Calculated properties

TiMoN2 [R-3m]; GGA-PBEsol; density of states within about 0.2 eV of the Fermi level: 0.541 states/eV per atom; mean Fermi velocity: 5.384 10⁵ m/s
V2WMn2 [R-3m, rhombohedral]; PBEsol+DMFT; largest lasting moment of a d shell in the paramagnet: 0.568 μB; largest instantaneous moment of a d shell: 2.115 μB; mass enhancement of the quasiparticles: 1.481
ScSiO [R-3m]; SevenNet-0 (machine-learned potential); volume: 14.8 Å³ per atom
ordered Sr0.5Ca1.5Ge3 [Pm, monoclinic]; r²SCAN; density of states within about 0.2 eV of the Fermi level: 0.186 states/eV per atom
HfSnS4 [C2/m, monoclinic]; r2SCAN+D3(BJ); computed smallest direct gap: 1.220 eV
TaMoNiAl9 [R3, rhombohedral]; GGA-PBEsol; volume: 15.0 Å³ per atom
In2B2N3P [Imm2, orthorhombic]; HSE; computed smallest direct gap: 0.972 eV
Ga3AlNBi3 [Pmm2]; vdW-DF3-opt1; density of states within about 0.2 eV of the Fermi level: 0.479 states/eV per atom